Simulation summary

Task: estimate the r²SCAN+U result for trigonal potassium calcium uranium chloride KCaUCl₆ in P3̄1c.
Answer: net magnetization 0.33 μB per atom

Q: What does r²SCAN give for monoclinic Y-Pd compound Y₅Pd₂ in C2/c?
A: The net magnetization is 0.05 μB per atom.

Task: estimate the r²SCAN result for tetragonal Ti-Ta-Mn compound TiTaMn₂ in P4/mmm.
Answer: net magnetization 0.15 μB per atom

Q: What does r²SCAN give for Mo2Fe3Co in P63/mmc?
A: The net magnetization is 1.63 μB per atom.

Task: estimate the r²SCAN result for Ni2PdCu3 in R-3m.
Answer: net magnetization 0.19 μB per atom

Q: What does r²SCAN give for triclinic lanthanum iron nitride LaFeN₃ in P1̄?
A: The net magnetization is 0.00 μB per atom.

Q: What does r²SCAN give for Fe2CuAl3 in P4/mmm?
A: The net magnetization is 0.00 μB per atom.

Q: What does r²SCAN give for monoclinic F₂ORu in P2₁/c?
A: The net magnetization is 0.00 μB per atom.